First-principles data

Calculations on a surface Si atom (bonded to 4 Ni and Si, and to C and Ni of the adsorbate; level with the adsorbate-free surface's top heavy atom) beside intact adsorbed Ni(CO)4 on bare NiSi(010), in the setting Pnma, whose b is the shortest axis (coverage 0.89 per nm²) with r2SCAN+rVV10 (remark: the thin slab distorts; the surface is metastable, as it has a lower form; partly dissociated, with a bond stretched by over 18%; at best metastable, as a reacted form is lower) yield a shortest Si–Ni bond length of 2.32 Å, a longest Si-Ni bond distance of 2.63 Å, a length of the Si–Si bond of 2.45 Å, a silicon–carbon bond distance to the adsorbate of 1.98 Å and a silicon–nickel bond distance to the adsorbate of 2.43 Å.